DFT results

La2NiRuO6 (P21/c)
functional: r2SCAN+U
rms displacement of Ru along the a axis at 298 K: 0.057 Å
rms displacement of Ru along the b axis at 298 K: 0.060 Å
rms vibrational amplitude of ruthenium in the c direction at 298 K: 0.057 Å
rms displacement of O along the a axis at 298 K: 0.083 Å
rms displacement of O along the b axis at 298 K: 0.091 Å
rms vibrational amplitude of oxygen in the c direction at 298 K: 0.085 Å

AlGa₃N₄ (Cm)
functional: DFT-r2SCAN
rms displacement of N along the a axis at 298 K: 0.060 Å
rms displacement of N along the b axis at 298 K: 0.060 Å
rms vibrational amplitude of nitrogen in the c direction at 298 K: 0.060 Å

Zn₃Te₂Se (Cc)
functional: r2SCAN+rVV10
rms displacement of Zn along the a axis at 298 K: 0.118 Å
rms displacement of Zn along the b axis at 298 K: 0.117 Å
rms vibrational amplitude of zinc in the c direction at 298 K: 0.118 Å
rms displacement of Te along the a axis at 298 K: 0.101 Å
rms displacement of Te along the b axis at 298 K: 0.100 Å
rms vibrational amplitude of tellurium in the c direction at 298 K: 0.102 Å

TeSe5 (C2)
functional: r2SCAN+rVV10
rms displacement of Te along the a axis at 298 K: 0.125 Å
rms displacement of Se along the a axis at 298 K: 0.139 Å

IrCuCaO₅ (P1)
functional: DFT-r2SCAN
rms displacement of Ir along the a axis at 298 K: 0.064 Å
rms displacement of Ir along the b axis at 298 K: 0.067 Å
rms vibrational amplitude of iridium in the c direction at 298 K: 0.060 Å
rms displacement of O along the a axis at 298 K: 0.088 Å
rms displacement of O along the b axis at 298 K: 0.093 Å
rms vibrational amplitude of oxygen in the c direction at 298 K: 0.096 Å

Cd₄MgTe₅ (R3m)
functional: r2SCAN+rVV10
rms vibrational amplitude of magnesium in the c direction at 298 K: 0.152 Å
298 K rms displacement ⟨u_⊥c²⟩^(1/2) of magnesium atoms: 0.147 Å
rms vibrational amplitude of cadmium in the c direction at 298 K: 0.166 Å
298 K rms displacement ⟨u_⊥c²⟩^(1/2) of cadmium atoms: 0.161 Å
rms vibrational amplitude of tellurium in the c direction at 298 K: 0.144 Å
298 K rms displacement ⟨u_⊥c²⟩^(1/2) of tellurium atoms: 0.140 Å

VCrGa₂O₆ (R3)
functional: r2SCAN+U
rms vibrational amplitude of gallium in the c direction at 298 K: 0.066 Å
298 K rms displacement ⟨u_⊥c²⟩^(1/2) of gallium atoms: 0.061 Å
rms vibrational amplitude of chromium in the c direction at 298 K: 0.056 Å
298 K rms displacement ⟨u_⊥c²⟩^(1/2) of chromium atoms: 0.054 Å
rms vibrational amplitude of vanadium in the c direction at 298 K: 0.059 Å
298 K rms displacement ⟨u_⊥c²⟩^(1/2) of vanadium atoms: 0.057 Å

MnCa₅P₄ (Cm)
functional: DFT-r2SCAN
rms displacement of Ca along the a axis at 298 K: 0.113 Å
rms displacement of Ca along the b axis at 298 K: 0.101 Å
rms vibrational amplitude of calcium in the c direction at 298 K: 0.120 Å
rms displacement of Mn along the a axis at 298 K: 0.100 Å
rms displacement of Mn along the b axis at 298 K: 0.091 Å
rms vibrational amplitude of manganese in the c direction at 298 K: 0.102 Å

AtCl₃ (Cmc2₁)
functional: r2SCAN+rVV10
rms displacement of At along the a axis at 298 K: 0.163 Å
rms displacement of At along the b axis at 298 K: 0.146 Å
rms vibrational amplitude of astatine in the c direction at 298 K: 0.141 Å
rms displacement of Cl along the a axis at 298 K: 0.232 Å
rms displacement of Cl along the b axis at 298 K: 0.170 Å
rms vibrational amplitude of chlorine in the c direction at 298 K: 0.177 Å

Al₂MgTe₃Se (P1)
functional: r2SCAN+rVV10
rms displacement of Mg along the a axis at 298 K: 0.127 Å
rms displacement of Mg along the b axis at 298 K: 0.123 Å
rms vibrational amplitude of magnesium in the c direction at 298 K: 0.136 Å
rms displacement of Al along the a axis at 298 K: 0.116 Å
rms displacement of Al along the b axis at 298 K: 0.117 Å
rms vibrational amplitude of aluminum in the c direction at 298 K: 0.111 Å

AlInBa₂Se₅ (Cmc2₁)
functional: r2SCAN+rVV10
rms displacement of Al along the a axis at 298 K: 0.102 Å
rms displacement of Al along the b axis at 298 K: 0.117 Å
rms vibrational amplitude of aluminum in the c direction at 298 K: 0.110 Å
rms displacement of Se along the a axis at 298 K: 0.107 Å
rms displacement of Se along the b axis at 298 K: 0.131 Å
rms vibrational amplitude of selenium in the c direction at 298 K: 0.111 Å

lead aluminate (Ama2)
functional: DFT-r2SCAN
rms displacement of Pb along the a axis at 298 K: 0.107 Å
rms displacement of Pb along the b axis at 298 K: 0.086 Å
rms vibrational amplitude of lead in the c direction at 298 K: 0.098 Å
rms displacement of Al along the a axis at 298 K: 0.079 Å
rms displacement of Al along the b axis at 298 K: 0.077 Å
rms vibrational amplitude of aluminum in the c direction at 298 K: 0.072 Å